[transition-state theory on r²SCAN+rVV10 (no better than guessing on published processes)] bare Cu(111) versus amorphous SiO2 with 4.1 OH per nm², initial uptake of dichlorobis(cyclopentadienyl)hafnium after the inhibitor butanethiol (100 Pa; a layer with a one-molecule gap in each cell wherever it stays), precursor at 10 Pa (remark: this method missed its lab check on sticking probabilities; first steps on ideal surfaces, not a film's selectivity; one patch of a glass that a learned potential made; the limits are for a further step that takes 1 s or no time; the reference surface relaxed to a lower form; the slab has a lower form; this approach missed its lab check on selectivity; uptake on Cu(111) is rough; uptake on SiO2 may be too low): lower limit of log_10[R_uptake(Cu(111))/R_uptake(SiO2)] at 150 °C = -31.1, lower limit of log_10[R_uptake(Cu(111))/R_uptake(SiO2)] at 250 °C = -25.5, upper estimate of log10 of the uptake rate on Cu(111) relative to SiO2 at 150 °C = -26.1, upper estimate of log10 of the uptake rate on Cu(111) relative to SiO2 at 250 °C = -20.7